Calculations on a neutral vacant Ba site in Ba2AuIn3Al4 (P-4m2) (vs. pure elements, 30 atoms/cell) with r2SCAN+D4 yield an E_form of 3.6 eV.
With DFT-r2SCAN, we obtain for a neutral vacant Zn site in Ba4ZnAl (P4/mmm) (vs. pure elements, 24 atoms/cell) an E_form of 0.9 eV.
With DFT-PBEsol, we obtain for a neutral vacant Y site in YV2Al4 (I4/mmm) (vs. pure elements, 28 atoms/cell) an E_form of 2.6 eV.
With r2SCAN+SOC, we obtain for a neutral Au-on-Cu antisite in Pd5Au2Cu (Pbam) (32-atom cell, from the pure elements) (remark: doubtful: it includes the strain energy of another functional's geometry) an E_form of 0.1 eV.